Relaxed structures from a DFT study of these cases:
- a Si dangling bond (backed by three N) with added F near the interface of Si3N4 on the polar faces of Al0.25Ga0.75N
- a Si dangling bond (backed by three N) near the interface of Si3N4 on the polar faces of Al0.25Ga0.75N

They can include metastable forms and reference structures, such as a clean host or a free molecule. Learned potentials proposed many of the starting structures, and made any amorphous part.

A periodic cell (Al20FGa55H20N146Si50, charge +1, net moment 1 μB), relaxed in r2SCAN:
292
Lattice="11.4786 0 0 -0.4415 11.4701 0 -0.3003 -0.2072 23.7841" pbc="T T T"
H 7.267 10.302 0.021
N 10.193 1.202 0.473
N 0.039 6.631 0.54
N 9.171 4.408 0.682
N 6.985 1.98 0.781
N 3.829 2.715 0.836
N 0.747 3.521 0.838
N 6.091 5.014 0.778
N 2.122 8.898 0.84
N 10.558 9.68 0.818
N 4.298 11.082 0.775
N 1.631 0.416 0.94
N 3.098 5.802 0.948
N 8.297 7.368 0.922
N 5.236 8.046 0.929
N 7.463 10.419 1.004
Ga 8.736 2.496 1.245
Ga 10.134 7.857 1.331
Al 9.245 10.966 1.311
Ga 6.534 0.275 1.423
Ga 3.353 0.892 1.439
Al 0.401 1.677 1.355
Ga 5.682 3.176 1.417
Ga 10.95 4.871 1.403
Ga 1.79 7.048 1.376
Al 0.835 10.187 1.41
Ga 2.575 4.097 1.462
Ga 7.837 5.571 1.456
Al 4.758 6.271 1.454
Ga 6.98 8.63 1.548
Ga 3.897 9.332 1.498
N 9.223 10.934 3.23
N 0.354 1.752 3.271
N 8.785 2.511 3.253
N 10.961 4.842 3.313
N 10.099 7.838 3.291
N 0.857 10.074 3.322
N 6.523 0.203 3.371
N 3.486 0.952 3.385
N 5.657 3.315 3.366
N 2.572 4.051 3.409
N 7.821 5.542 3.375
N 4.821 6.323 3.377
N 1.732 7.109 3.374
N 3.892 9.319 3.425
N 6.945 8.609 3.457
Ga 1.679 0.441 3.918
Ga 10.094 1.237 3.939
Ga 6.995 2.007 3.935
Al 3.038 5.825 3.925
Ga 10.543 9.646 3.926
Ga 3.896 2.749 3.993
Ga 0.8 3.514 3.967
Ga 9.199 4.281 3.953
Al 6.082 5.053 3.979
Ga -0.036 6.606 3.991
Ga 8.329 7.34 3.978
Al 5.211 8.074 4.014
Al 2.132 8.853 3.996
Ga 7.452 10.431 3.968
Ga 4.34 11.14 4.034
N 1.689 0.454 5.894
N 10.093 1.222 5.894
N 6.984 1.952 5.907
N 3.891 2.744 5.937
N 0.771 3.538 5.925
N 9.249 4.294 5.904
N 6.102 5.037 5.866
N 2.994 5.837 5.855
N -0.035 6.552 5.945
N 8.332 7.354 5.916
N 5.186 8.122 5.896
N 2.159 8.846 5.901
N 10.532 9.646 5.88
N 7.418 10.45 5.922
N 4.365 11.124 5.988
Al 6.543 0.206 6.53
Ga 8.759 2.493 6.511
Ga 5.666 3.252 6.534
Ga 2.565 4.045 6.523
Al 10.979 4.796 6.521
Ga 7.87 5.551 6.496
Ga 4.769 6.314 6.518
Al 1.717 7.089 6.492
Ga 10.11 7.868 6.529
Ga 6.973 8.637 6.501
Al 3.888 9.359 6.522
Ga 0.827 10.139 6.546
Ga 9.207 10.91 6.538
Ga 3.449 0.956 6.562
Ga 0.381 1.731 6.555
N 6.533 0.207 8.437
N 10.988 4.783 8.422
N 7.822 5.546 8.436
N 1.724 7.086 8.387
N 6.941 8.617 8.449
N 3.918 9.321 8.416
N 3.418 0.992 8.53
N 0.414 1.692 8.532
N 8.755 2.494 8.457
N 5.627 3.275 8.499
N 2.607 3.997 8.492
N 4.821 6.306 8.484
N 10.103 7.903 8.474
N 0.843 10.184 8.524
N 9.209 10.908 8.493
Ga 9.194 4.304 9.025
Al 6.104 5.025 9.047
Ga -0.044 6.596 9.024
Ga 8.311 7.353 9.009
Al 5.218 8.083 9.025
Ga 10.085 1.227 9.107
Ga 6.98 1.988 9.085
Al 3.895 2.745 9.096
Ga 0.834 3.508 9.124
Ga 3.017 5.805 9.087
Ga 2.149 8.85 9.107
Ga 7.426 10.399 9.076
Ga 4.306 11.125 9.06
Al 1.713 0.445 9.167
Ga 10.555 9.685 9.181
N 8.338 7.374 10.922
N 5.205 8.076 10.918
N 3.902 2.751 11.01
N 9.189 4.305 10.952
N 6.125 4.995 10.95
N -0.021 6.635 10.951
N 7.43 10.402 11.042
N 4.26 11.038 11.006
N 1.683 0.446 11.1
N 10.067 1.289 11.057
N 7.037 1.971 11.064
N 0.815 3.489 11.139
N 2.962 5.824 11.057
N 2.174 8.793 11.082
N 10.554 9.745 11.205
Ga 10.958 4.862 11.521
Ga 4.785 6.267 11.549
Ga 6.465 0.155 11.578
Al 8.784 2.571 11.576
Ga 5.674 3.221 11.61
Ga 7.862 5.615 11.576
Ga 10.092 7.894 11.595
Ga 6.98 8.59 11.555
Al 3.921 9.258 11.6
Ga 3.473 0.946 11.709
Al 0.347 1.699 11.655
Ga 2.604 4.033 11.741
Al 1.661 7.062 11.673
Ga 9.13 11.015 11.745
Ga 0.934 10.105 11.857
H 0.229 1.534 13.239
H 3.721 1.119 13.288
N 6.107 -0.001 13.415
N 8.929 2.943 13.386
N 10.771 5.202 13.45
N 6.968 8.279 13.447
N 8.052 5.769 13.501
N 4.983 6.108 13.463
N 9.983 7.813 13.492
N 1.399 7.117 13.558
N 4.047 8.687 13.557
N 5.587 3.136 13.749
N 2.989 4.24 13.697
N 9.032 -0.011 13.799
N 1.554 9.807 13.815
H 6.571 3.373 13.932
H -0.042 4.532 13.864
Si 9.129 4.564 13.935
H 4.247 9.623 13.947
Si 8.385 7.415 14.006
Si 5.479 7.63 14.047
Si -0.229 6.836 14.117
Si 4.622 4.651 14.245
H 0.445 2.674 14.291
Si 2.376 8.333 14.322
H 9.333 10.965 14.349
Si 5.64 1.331 14.436
Si 6.97 11.168 14.477
Si 8.847 1.712 14.558
N 0.534 3.414 15.004
N 7.272 1.372 15.145
Si 0.887 10.597 15.105
Si 2.124 3.952 15.172
N 1.528 0.806 15.359
N 10.666 10.656 15.533
N 9.182 4.325 15.606
N 3.318 2.794 15.727
N 8.457 7.861 15.712
N 4.659 0.503 15.752
N 10.098 1.844 15.764
N 5.681 7.657 15.756
N 6.58 10.177 15.784
N -0.392 6.8 15.868
Si 10.595 3.469 16.035
N 4.733 4.844 15.964
N 2.801 8.045 16.011
Si -0.104 0.813 16.133
Si 3.024 1.179 16.111
H 9.021 5.123 16.207
N 1.948 5.293 16.262
Si 7.03 8.591 16.3
N 1.279 10.029 16.746
Si 9.796 7.595 16.753
Si 4.367 7.946 16.751
Si 5.271 10.88 16.776
H 6.436 2.077 16.928
Si 4.564 3.368 16.861
Si 0.48 5.775 17.019
Si 3.448 5.42 17.068
Si -0.37 10.206 17.156
N 4.233 9.599 17.367
N 11.072 4.222 17.468
Si 2.5 9.174 17.457
N 5.701 2.37 17.579
H 6.813 6.051 17.688
N 2.599 1.372 17.763
N 10.293 8.926 17.794
N -0.135 0.33 17.86
N 9.398 6.442 17.945
N 6.852 0.131 18.026
N 3.483 4.005 18.038
N 4.061 6.718 17.958
N 7.079 8.777 18.008
H 1.959 0.667 18.109
N 0.598 6.762 18.448
H 8.736 2.149 18.521
Si 7.925 6.002 18.651
Si 7.372 10.369 18.736
Si 2.663 2.734 18.799
Si 10.058 3.896 18.913
Si 5.918 1.277 19.02
N 9.645 2.215 18.971
N 8.353 4.437 19.2
Si 10.561 6.523 19.236
N 2.104 8.857 19.187
Si 10.362 0.695 19.28
N 8.978 10.684 19.353
Si 10.105 9.305 19.501
Si 6.501 8.138 19.577
Si 4.278 6.299 19.691
N 4.978 -0.053 19.806
N 1.291 3.034 19.817
Si 1.602 7.277 19.8
N 10.928 4.986 19.934
N 3.812 2.31 19.971
N 5.418 4.902 19.991
N 2.564 5.866 20.12
N 7.493 6.87 20.101
N 4.888 7.948 20.112
N 6.401 2.485 20.229
N 9.893 7.782 20.177
N 6.642 9.767 20.174
N 2.139 0.333 20.344
Si 7.105 4.056 20.292
N -0.029 9.898 20.449
Si 1.715 10.076 20.429
Si 1.12 4.661 20.474
Si 3.771 0.746 20.65
Si 4.894 3.377 20.608
Si 4.781 9.745 20.66
Si 1.123 1.602 20.909
N 10.985 0.943 20.997
H -0.39 10.707 20.971
Si 8.687 7.383 21.331
N 0.702 7.373 21.414
H 0.164 8.239 21.377
N 3.133 9.895 21.522
Si 7.258 10.106 21.777
N 8.362 0.295 22.011
N 7.339 4.329 22.039
N 0.772 4.834 22.184
N 9.542 6.034 22.216
N 8.207 8.761 22.177
N 4.068 0.95 22.326
N 4.512 3.652 22.267
N 5.526 10.159 22.259
H 7.559 0.837 22.354
Si 9.801 1.262 22.38
N 1.667 2.305 22.391
N 10.104 3.043 22.377
F 5.452 6.218 22.434
Si -0.165 6.247 22.507
Si 8.957 4.411 22.695
Si 5.781 4.693 22.832
Si 4.045 10.835 22.813
Si 3.418 2.415 22.902
Si 0.367 3.355 22.901
H 1.899 8.669 23.603
H 10.204 9.449 23.578
H 7.931 7.311 23.695
H 4.969 7.872 23.692

A periodic cell (Al20FGa55H20N146Si50, charge +2), relaxed in r2SCAN:
292
Lattice="11.4786 0 0 -0.4415 11.4701 0 -0.3003 -0.2072 23.7841" pbc="T T T"
H 7.269 10.301 0.017
N 10.194 1.201 0.47
N 0.037 6.632 0.537
N 9.17 4.406 0.679
N 6.984 1.979 0.782
N 3.829 2.716 0.833
N 0.744 3.522 0.837
N 6.089 5.013 0.772
N 2.122 8.899 0.833
N 10.558 9.681 0.812
N 4.297 11.082 0.775
N 8.295 7.367 0.917
N 5.235 8.047 0.921
N 1.633 0.422 0.962
N 3.09 5.801 0.975
N 7.463 10.419 1
Ga 8.737 2.497 1.249
Ga 10.128 7.86 1.332
Al 9.243 10.965 1.312
Ga 6.536 0.271 1.426
Ga 3.369 0.895 1.447
Al 0.386 1.687 1.36
Ga 5.683 3.179 1.419
Ga 10.944 4.873 1.405
Ga 1.772 7.061 1.383
Al 0.83 10.177 1.411
Ga 2.566 4.077 1.467
Ga 7.838 5.571 1.456
Al 4.775 6.276 1.453
Ga 6.981 8.631 1.548
Ga 3.898 9.332 1.5
N 8.786 2.513 3.249
N 9.224 10.936 3.227
N 0.356 1.752 3.269
N 10.961 4.844 3.312
N 10.099 7.841 3.288
N 0.858 10.078 3.317
N 6.524 0.205 3.368
N 3.485 0.954 3.384
N 5.658 3.316 3.363
N 2.573 4.057 3.405
N 7.82 5.544 3.371
N 4.816 6.323 3.368
N 1.734 7.11 3.367
N 3.892 9.322 3.421
N 6.945 8.611 3.453
Ga 1.679 0.444 3.931
Ga 10.092 1.237 3.944
Ga 6.996 2.008 3.941
Al 3.038 5.828 3.937
Ga 10.541 9.648 3.93
Ga 3.9 2.752 3.997
Ga 0.798 3.516 3.971
Ga 9.197 4.284 3.956
Al 6.084 5.054 3.98
Ga -0.04 6.608 3.994
Ga 8.329 7.342 3.98
Al 5.212 8.079 4.015
Al 2.135 8.859 3.998
Ga 7.453 10.432 3.971
Ga 4.342 11.142 4.038
N 1.691 0.458 5.896
N 10.095 1.226 5.893
N 6.985 1.956 5.906
N 3.891 2.749 5.934
N 0.773 3.541 5.922
N 9.25 4.297 5.902
N 6.102 5.041 5.862
N 2.995 5.842 5.855
N -0.032 6.556 5.941
N 8.334 7.357 5.914
N 5.187 8.126 5.893
N 2.16 8.85 5.898
N 10.534 9.65 5.879
N 7.42 10.454 5.92
N 4.366 11.128 5.986
Al 6.545 0.21 6.533
Ga 8.76 2.497 6.515
Ga 5.667 3.257 6.537
Ga 2.566 4.049 6.529
Al 10.98 4.8 6.523
Ga 7.872 5.555 6.498
Ga 4.772 6.318 6.522
Al 1.718 7.094 6.496
Ga 10.111 7.872 6.531
Ga 6.974 8.641 6.503
Al 3.89 9.363 6.524
Ga 9.209 10.914 6.541
Ga 3.45 0.961 6.567
Ga 0.382 1.735 6.562
Ga 0.828 10.143 6.552
N 6.535 0.212 8.437
N 10.991 4.788 8.421
N 7.825 5.551 8.435
N 1.725 7.093 8.386
N 6.943 8.622 8.448
N 3.92 9.326 8.416
N 3.421 1 8.531
N 0.417 1.698 8.534
N 8.757 2.499 8.458
N 5.629 3.281 8.497
N 2.609 4.004 8.491
N 4.824 6.312 8.482
N 10.105 7.908 8.474
N 0.846 10.19 8.527
N 9.212 10.913 8.493
Ga 9.197 4.309 9.026
Al 6.106 5.03 9.047
Ga -0.042 6.601 9.025
Ga 8.313 7.358 9.01
Al 5.221 8.089 9.027
Ga 10.087 1.233 9.11
Ga 6.981 1.993 9.088
Al 3.897 2.753 9.102
Ga 0.838 3.514 9.131
Ga 3.019 5.812 9.088
Ga 2.152 8.855 9.109
Ga 7.429 10.404 9.076
Ga 4.308 11.131 9.061
Al 1.717 0.453 9.171
Ga 10.557 9.69 9.182
N 6.129 5 10.947
N 8.342 7.38 10.923
N 5.21 8.083 10.919
N 3.902 2.762 11.012
N 9.192 4.31 10.954
N 2.967 5.837 11.049
N -0.019 6.64 10.952
N 7.433 10.406 11.041
N 4.261 11.046 11.007
N 1.691 0.456 11.107
N 10.071 1.295 11.058
N 7.038 1.975 11.066
N 0.819 3.495 11.141
N 2.177 8.802 11.083
N 10.557 9.751 11.208
Ga 10.963 4.865 11.52
Ga 4.788 6.271 11.546
Ga 6.468 0.159 11.574
Al 8.785 2.576 11.576
Ga 5.676 3.227 11.615
Ga 7.863 5.619 11.57
Ga 10.096 7.899 11.591
Ga 6.983 8.596 11.555
Al 3.925 9.264 11.597
Ga 3.483 0.962 11.707
Al 0.35 1.707 11.66
Al 1.666 7.068 11.668
Ga 9.132 11.023 11.744
Ga 2.604 4.051 11.762
Ga 0.938 10.114 11.852
H 0.227 1.527 13.244
H 3.781 1.141 13.298
N 6.099 -0.01 13.41
N 8.928 2.947 13.388
N 10.78 5.202 13.452
N 8.063 5.776 13.497
N 5.007 6.105 13.459
N 9.985 7.809 13.492
N 6.971 8.288 13.451
N 1.396 7.133 13.554
N 4.05 8.686 13.558
N 5.579 3.138 13.738
N 2.971 4.275 13.681
N 9.023 -0.006 13.801
N 1.559 9.815 13.816
H 6.559 3.375 13.941
H -0.033 4.531 13.865
Si 9.136 4.564 13.934
H 4.254 9.624 13.946
Si 8.385 7.422 14.007
Si 5.484 7.628 14.044
Si -0.223 6.833 14.117
Si 4.593 4.647 14.227
H 0.44 2.664 14.294
Si 2.379 8.34 14.312
H 9.324 10.969 14.348
Si 5.602 1.329 14.415
Si 6.961 11.172 14.474
Si 8.834 1.715 14.558
N 0.539 3.402 15.008
N 7.251 1.374 15.132
Si 2.143 3.931 15.144
Si 0.882 10.595 15.107
N 1.519 0.801 15.369
N 10.659 10.649 15.534
N 9.189 4.329 15.606
N 3.33 2.769 15.727
N 8.46 7.861 15.714
N 4.651 0.483 15.757
N 10.085 1.841 15.769
N 5.684 7.653 15.757
N 6.577 10.175 15.783
N -0.387 6.798 15.872
Si 10.598 3.463 16.032
N 4.722 4.836 15.957
N 2.805 8.044 16.009
Si -0.114 0.81 16.131
Si 3.017 1.175 16.122
H 9.027 5.126 16.207
N 1.949 5.276 16.261
Si 7.031 8.59 16.296
N 1.274 10.021 16.748
Si 4.547 3.353 16.847
Si 9.8 7.591 16.751
Si 4.37 7.931 16.752
Si 5.268 10.877 16.767
H 6.423 2.065 16.923
Si 0.484 5.761 17.013
Si 3.448 5.406 17.063
Si -0.376 10.203 17.154
N 4.228 9.59 17.365
N 11.068 4.215 17.472
Si 2.495 9.168 17.457
N 5.685 2.351 17.575
H 6.811 6.046 17.69
N 2.588 1.356 17.776
N 10.293 8.92 17.798
N -0.143 0.323 17.862
N 9.399 6.442 17.95
N 6.846 0.122 18.026
N 3.488 4.003 18.05
N 4.056 6.709 17.957
N 7.078 8.773 18.007
H 1.948 0.654 18.127
H 8.743 2.143 18.504
N 0.601 6.751 18.45
Si 7.927 5.995 18.648
Si 7.369 10.364 18.735
Si 2.662 2.729 18.796
Si 10.059 3.888 18.912
Si 5.911 1.269 19.013
N 9.64 2.21 18.98
N 8.357 4.435 19.203
Si 10.565 6.518 19.235
N 2.103 8.85 19.188
Si 10.358 0.691 19.279
N 8.975 10.679 19.357
Si 10.102 9.306 19.497
Si 6.501 8.137 19.571
Si 4.279 6.291 19.684
N 4.976 -0.065 19.807
N 1.295 3.029 19.826
Si 1.605 7.27 19.797
N 10.936 4.982 19.935
N 3.811 2.302 19.97
N 5.424 4.9 19.99
N 2.566 5.862 20.129
N 7.501 6.873 20.1
N 4.889 7.941 20.108
N 6.397 2.48 20.219
N 9.89 7.778 20.18
N 6.641 9.763 20.174
Si 7.108 4.049 20.29
N 2.136 0.323 20.351
Si 1.713 10.068 20.432
Si 1.132 4.656 20.476
N -0.033 9.889 20.454
Si 3.769 0.74 20.648
Si 4.891 3.375 20.6
Si 4.78 9.736 20.661
Si 1.119 1.594 20.91
N 10.982 0.935 20.999
H -0.396 10.696 20.979
Si 8.685 7.379 21.338
N 0.69 7.367 21.406
H 0.163 8.241 21.377
N 3.131 9.883 21.526
Si 7.257 10.104 21.776
N 8.358 0.293 22.011
N 7.338 4.321 22.036
N 0.777 4.83 22.188
N 9.542 6.027 22.213
N 8.207 8.759 22.179
N 4.068 0.944 22.325
N 4.508 3.648 22.262
N 5.525 10.153 22.259
H 7.556 0.834 22.359
Si 9.799 1.258 22.378
N 1.662 2.292 22.398
N 10.105 3.039 22.373
F 5.448 6.213 22.429
Si -0.169 6.241 22.508
Si 8.955 4.404 22.694
Si 5.782 4.689 22.826
Si 4.046 10.829 22.813
Si 3.419 2.409 22.899
Si 0.363 3.35 22.899
H 1.901 8.67 23.596
H 10.199 9.448 23.572
H 7.927 7.312 23.691
H 4.971 7.879 23.684

A periodic cell (Al20FGa55H20N146Si50, charge +2), relaxed in r2SCAN:
292
Lattice="11.4786 0 0 -0.4415 11.4701 0 -0.3003 -0.2072 23.7841" pbc="T T T"
H 7.637 10.149 0.003
N 10.305 1.185 0.466
N 0.108 6.655 0.55
N 6.2 4.984 0.594
N 7.068 1.944 0.711
N 9.26 4.411 0.687
N 1.959 0.592 0.751
N 3.785 2.62 0.825
N 0.791 3.549 0.835
N 2.239 8.918 0.791
N 10.711 9.746 0.787
N 4.403 11.037 0.819
N 3.171 5.803 0.903
N 8.424 7.385 0.945
N 5.349 8.017 0.881
N 7.609 10.384 0.987
Ga 5.709 3.151 1.233
Ga 8.79 2.516 1.252
Ga 10.249 7.904 1.347
Al 1.003 10.252 1.316
Al 9.357 10.972 1.341
Ga 6.668 0.226 1.364
Al 0.482 1.735 1.351
Ga 2.653 4.104 1.433
Ga 11.022 4.913 1.429
Ga 7.916 5.581 1.44
Al 4.852 6.237 1.37
Ga 1.873 7.06 1.355
Ga 4.016 9.275 1.51
Ga 7.077 8.613 1.554
Ga 3.66 0.838 1.728
N 0.455 1.734 3.236
N 8.856 2.517 3.232
N 5.713 3.318 3.244
N 0.965 10.153 3.228
N 9.314 10.95 3.235
N 6.608 0.195 3.325
N 11.029 4.854 3.323
N 7.887 5.551 3.348
N 4.896 6.318 3.311
N 1.802 7.137 3.342
N 10.189 7.872 3.292
N 2.636 4.071 3.386
N 3.977 9.312 3.422
N 7.017 8.615 3.451
N 3.579 0.943 3.554
Ga 10.167 1.252 3.941
Ga 7.043 2.015 3.895
Al 6.144 5.045 3.935
Al 3.107 5.846 3.905
Ga 10.643 9.675 3.917
Ga 1.743 0.456 4.006
Ga 3.982 2.809 4.007
Ga 0.876 3.529 3.966
Ga 9.259 4.292 3.952
Ga 0.04 6.624 3.996
Ga 8.406 7.352 3.975
Al 5.29 8.055 4.009
Al 2.205 8.88 3.974
Ga 7.534 10.434 3.971
Ga 4.471 11.101 4.094
N 6.149 5.04 5.823
N 3.042 5.858 5.829
N 1.734 0.47 5.93
N 10.148 1.242 5.881
N 7.026 1.962 5.868
N 3.945 2.772 5.933
N 0.819 3.548 5.909
N 9.294 4.306 5.89
N 0.018 6.568 5.934
N 8.386 7.366 5.902
N 5.237 8.126 5.882
N 2.203 8.872 5.874
N 10.601 9.666 5.862
N 7.476 10.463 5.913
N 4.432 11.123 6.014
Al 6.606 0.222 6.545
Ga 8.798 2.506 6.504
Ga 5.72 3.268 6.538
Ga 2.611 4.07 6.527
Al 11.023 4.812 6.518
Ga 7.91 5.564 6.488
Ga 4.818 6.317 6.512
Al 1.765 7.109 6.488
Ga 10.16 7.886 6.528
Ga 7.02 8.648 6.502
Al 3.937 9.358 6.531
Ga 9.265 10.925 6.539
Ga 3.51 0.979 6.573
Ga 0.421 1.756 6.584
Ga 0.878 10.148 6.58
N 6.567 0.226 8.438
N 8.778 2.508 8.443
N 11.013 4.801 8.41
N 7.846 5.563 8.42
N 1.747 7.111 8.376
N 6.964 8.634 8.44
N 3.939 9.333 8.414
N 3.448 1.014 8.527
N 0.439 1.712 8.541
N 5.657 3.292 8.487
N 2.631 4.019 8.482
N 4.848 6.321 8.467
N 10.127 7.926 8.465
N 0.871 10.203 8.537
N 9.24 10.924 8.486
Ga 9.217 4.319 9.022
Al 6.126 5.042 9.047
Ga -0.021 6.616 9.026
Ga 8.334 7.37 9.01
Al 5.24 8.096 9.03
Ga 10.104 1.245 9.116
Ga 7.002 2.007 9.099
Al 3.92 2.772 9.104
Ga 0.859 3.533 9.14
Ga 3.037 5.828 9.091
Ga 2.172 8.865 9.128
Ga 7.454 10.413 9.083
Ga 4.333 11.14 9.06
Al 1.742 0.467 9.181
Ga 10.578 9.702 9.199
N 9.188 4.319 10.944
N 6.124 5.013 10.936
N -0.028 6.657 10.948
N 8.337 7.395 10.918
N 5.201 8.097 10.915
N 3.903 2.782 11.006
N 2.955 5.855 11.037
N 7.432 10.415 11.041
N 4.259 11.058 10.998
N 1.698 0.473 11.114
N 10.069 1.305 11.06
N 7.036 1.986 11.067
N 0.811 3.51 11.134
N 2.169 8.819 11.094
N 10.555 9.769 11.214
Ga 10.955 4.881 11.521
Ga 4.776 6.279 11.549
Ga 6.467 0.168 11.582
Al 8.78 2.588 11.58
Ga 5.674 3.247 11.636
Ga 7.854 5.632 11.566
Ga 10.085 7.916 11.607
Ga 6.971 8.604 11.564
Al 3.919 9.277 11.61
Ga 3.494 0.986 11.692
Al 0.35 1.722 11.66
Al 1.654 7.081 11.683
Ga 2.592 4.073 11.781
Ga 9.122 11.035 11.76
Ga 0.931 10.133 11.877
H 0.22 1.521 13.239
H 3.836 1.176 13.306
N 6.05 -0.033 13.402
N 8.898 2.956 13.39
N 10.746 5.217 13.445
N 4.964 6.113 13.45
N 8.027 5.781 13.483
N 9.939 7.837 13.504
N 6.924 8.289 13.454
N 1.34 7.169 13.555
N 3.998 8.703 13.562
N 5.533 3.155 13.719
N 2.909 4.281 13.664
N 8.966 0.01 13.807
N 1.507 9.86 13.842
H -0.06 4.554 13.86
Si 9.098 4.581 13.924
H 6.5 3.389 13.97
Si 8.339 7.421 14
Si 5.427 7.624 14.036
H 4.215 9.637 13.95
Si -0.272 6.853 14.114
Si 4.516 4.661 14.204
H 0.391 2.666 14.265
Si 2.317 8.368 14.316
Si 5.493 1.314 14.381
H 9.264 10.992 14.363
Si 6.899 11.176 14.48
Si 8.751 1.729 14.559
N 0.495 3.396 14.988
N 7.169 1.377 15.128
Si 2.119 3.901 15.115
Si 0.807 10.619 15.134
N 1.441 0.822 15.425
N 9.151 4.35 15.597
N 10.576 10.677 15.55
N 4.57 0.44 15.745
N 3.298 2.735 15.719
N 8.386 7.836 15.717
N 9.998 1.86 15.789
N 5.595 7.646 15.756
N 6.518 10.155 15.778
N 4.665 4.828 15.948
N -0.46 6.779 15.875
Si 10.555 3.471 15.989
N 2.71 8.07 16.014
Si -0.192 0.836 16.145
Si 2.956 1.176 16.161
H 8.985 5.14 16.205
N 1.907 5.245 16.271
Si 6.952 8.561 16.29
Si 4.279 7.944 16.743
Si 5.178 10.835 16.729
Si 4.488 3.33 16.816
Si 9.712 7.559 16.762
N 1.17 10.047 16.79
H 6.348 2.021 16.909
Si 0.454 5.774 16.994
Si 3.409 5.383 17.063
Si -0.489 10.221 17.167
Si 2.413 9.181 17.445
N 4.152 9.584 17.395
N 11.044 4.164 17.455
N 5.619 2.32 17.57
N 2.585 1.352 17.835
H 6.669 5.904 17.813
N 10.185 8.921 17.795
N 11.177 0.367 17.886
N 6.756 0.062 18.012
N 9.275 6.403 17.958
N 3.969 6.716 17.956
N 6.976 8.718 18.011
N 3.497 4.001 18.078
H 2.039 0.609 18.244
H 8.749 2.151 18.367
N 0.482 6.784 18.421
Si 7.818 5.924 18.733
Si 7.268 10.3 18.721
Si 2.679 2.737 18.835
Si 10.074 3.922 18.866
Si 5.809 1.177 18.953
N 9.371 2.206 19.187
N 8.388 4.378 19.177
Si 10.464 6.504 19.211
N 2.027 8.858 19.191
Si 10.209 0.633 19.312
N 8.863 10.627 19.381
Si 10.032 9.278 19.501
Si 6.41 8.093 19.591
Si 4.032 6.412 19.69
Si 1.44 7.319 19.789
N 4.89 -0.056 19.878
N 1.286 3.034 19.852
N 10.902 4.978 19.928
N 3.843 2.351 20.047
N 6.423 2.385 20.139
N 2.387 5.913 20.104
N 7.443 6.866 20.135
N 4.779 7.967 20.138
N 5.116 5.103 20.179
N 9.847 7.756 20.182
N 6.552 9.738 20.179
Si 7.803 3.308 20.338
N 2.09 0.334 20.373
Si 5.042 3.424 20.411
N -0.091 9.896 20.436
Si 1.665 10.065 20.443
Si 1.09 4.678 20.473
Si 3.709 0.799 20.725
Si 4.703 9.729 20.671
Si 0.997 1.573 20.828
N 10.874 0.911 20.949
H -0.468 10.685 20.967
Si 8.644 7.391 21.343
N 0.643 7.417 21.445
H 0.074 8.263 21.436
N 3.064 9.823 21.565
N 4.813 4.511 21.715
Si 7.208 10.112 21.758
N 7.601 4.035 21.941
N 8.324 0.318 22.056
N 0.756 4.825 22.187
N 8.211 8.81 22.165
N 9.553 6.049 22.252
N 5.485 10.146 22.264
N 3.872 0.854 22.435
Si 9.807 1.225 22.401
N 1.375 2.129 22.403
N 10.132 3.014 22.366
Si -0.154 6.266 22.525
F 6.484 6.435 22.535
H 7.576 0.8 22.577
Si 6.19 4.861 22.644
Si 9.091 4.397 22.711
Si 4.01 10.752 22.837
Si 0.315 3.361 22.903
Si 2.609 1.491 23.379
H 5.096 7.912 23.649
H 2.046 8.655 23.556
H 10.293 9.5 23.551
H 8.048 7.313 23.722
